Computed values

La2BiO2 (space group I4/mmm), F substituting for O, 1 in 10 by r²SCAN+D3(BJ) → substitution energy -0.6 eV
TiPtPd2 (space group P4/mmm) by HSE06 → calculated VBM–CBM gap 0.0 eV
Hf2VS6 (space group R-3) by r²SCAN+D3(BJ) → electronic DOS in a window of about ±0.2 eV centered on the Fermi energy 0.363 states/eV per atom, spin polarization near the Fermi level 91.82 %, maximum spin magnetic moment on a single atom 1.194 μ_B
VZn2Ga (space group P4/mmm), neutral O interstitial, 32-atom cell by r2SCAN → electronic DOS in a window of about ±0.4 eV centered on the Fermi energy 0.337 states/eV per atom, spin polarization near the Fermi level 2.38 %, total magnetic moment per cell 2.433 μ_B, maximum spin magnetic moment on a single atom 1.425 μ_B
MoNi14Ga (space group P4/mmm), neutral H interstitial (H_i), vs. pure elements, 32 atoms/cell by GAM (remark: doubtful: it includes the strain energy of another functional's geometry) → formation energy 0.0 eV
MoPtPd (space group Imm2), (010) facet, film thickness 9.8 Å by r²SCAN+SOC → electronic DOS in a window of about ±0.2 eV centered on the Fermi energy 0.882 states/eV per atom
Sr3Zn8Ga3 (space group C2/m), neutral Ga vacancy (VGa) (4-fold site), vs. pure elements, 28 atoms/cell by PBEsol (remark: doubtful: a label or description may not fit the structure that was computed) → formation energy 1.2 eV
CoNi7 (space group Fm-3m), Ni-site Pt (PtNi) (next to 12 Ni), 1-in-28 replacement by OFR2 → electronic DOS in a window of about ±0.4 eV centered on the Fermi energy 1.272 states/eV per atom, spin polarization near the Fermi level -70.56 %, total magnetic moment per cell 25.11 μ_B, maximum spin magnetic moment on a single atom 1.794 μ_B
La3RhPt2Sn3 (space group P31m) by HSE06 → electronic DOS in a window of about ±0.4 eV centered on the Fermi energy 0.302 states/eV per atom
Sc2HfGa, slab cut parallel to the (110) plane, ~9 Å thick, indexed on the ordered crystal's axes, outermost Ga replaced by Pb by HSE06 → calculated VBM–CBM gap 0.0 eV
ZrTa2WC4 (space group R3m), (11-20) facet, film thickness 4.7 Å by HSE06 → work function Φ 4.0 eV
LaAlWO6 (space group P312) by PBEsol → bulk modulus B0 149 GPa
Y3Zn2Ga (space group P4/mmm), (110) facet, film thickness 9.9 Å by r2SCAN → work function Φ 3.6 eV
Ni4Cu5 (space group I4/mmm) by PET-OMat-S (machine-learned potential) → min. optical phonon freq. at Γ (imag. as negative) 156.3 1/cm
CaZn4Al2 (space group I4/mmm), (101) facet, film thickness 12.3 Å by optB86b-vdW (remark: doubtful) → electronic DOS in a window of about ±0.2 eV centered on the Fermi energy 0.453 states/eV per atom
BeCd3SeTe3 (space group Cm) by HSE06 → average bond length from Cd to its 4 closest atoms 2.778 Å
SiS (silicon monosulfide) (space group Cmc2_1) by rVV10 → V/N 22 Å^3/atom
RhPt4 (space group I4/m) by r2SCAN → calculated VBM–CBM gap 0.0 eV
NbV2Ga2 (space group C2/m), (001) facet, film thickness 9.7 Å by vdW-DF-C09 → work function Φ 3.0 eV
CuZrF6 (copper(II) hexafluorozirconate) (space group C2/m), (001) facet, film thickness 8.3 Å by r²SCAN+D3(BJ)-ATM → maximum spin magnetic moment on a single atom 0.821 μ_B
Ta2NbB6 (space group P-31m), neutral B vacancy (VB), supercell of 27 atoms by r2SCAN → average outward movement of the atoms coordinating the defect site 0.018 Å, max. displacement of host atoms 0.031 Å
V5As3 (space group C2/c) by mBEEF → electronic DOS in a window of about ±0.4 eV centered on the Fermi energy 0.708 states/eV per atom
Ta5Cr (space group C2/m), (110) facet, film thickness 9.1 Å by PBEsol → work function Φ 3.8 eV
Sr5Ta3SbO15 (space group P3m1) by GAM (remark: doubtful: it includes the strain energy of another functional's geometry) → formation energy from the elements -2.4 eV/atom
BaTlSb (space group P6_3mc) by PBEsol+D3 → direction-averaged hole mass mh (harmonic mean) 0.445 m_0
SrIrCoB2 (space group I-4m2), (100) facet, film thickness 7.5 Å by LDA (remark: doubtful) → electronic DOS in a window of about ±0.2 eV centered on the Fermi energy 0.415 states/eV per atom
ZrCuSn (space group P63mc) by MACE-MPA-0 (machine-learned potential) → formation energy from the elements -0.4 eV/atom
Zr4NbCN4 (space group R-3m), neutral Nb-on-Zr antisite defect (NbZr) (next to 6 N), supercell of 30 atoms by AM05 → electronic DOS in a window of about ±0.4 eV centered on the Fermi energy 0.292 states/eV per atom
SnCd2HgSe4 (space group I-4) by PBEsol → formation energy from the elements -0.3 eV/atom
Ca2IrRhGe4 (space group Amm2), Ge-site Bi (BiGe) (next to 1 Ge, 2 Ir and 1 Rh), 1-in-16 replacement by r2SCAN → electronic DOS in a window of about ±0.4 eV centered on the Fermi energy 0.399 states/eV per atom
CuCdAlTe3 (space group Cm), (010) facet, film thickness 6.5 Å by SOGGA → calculated VBM–CBM gap 0.9 eV
PtNi5 (space group P4/mmm) by r²SCAN+rVV10 → electronic DOS in a window of about ±0.2 eV centered on the Fermi energy 1.274 states/eV per atom, spin polarization near the Fermi level -75.13 %, maximum spin magnetic moment on a single atom 0.810 μ_B